Computed values

crystal, space group, system, method, energy difference ΔE with respect to Cmce (form 1) [meV per atom]
SnO, Cmce, started as Cmc21, r²SCAN+rVV10, 0.000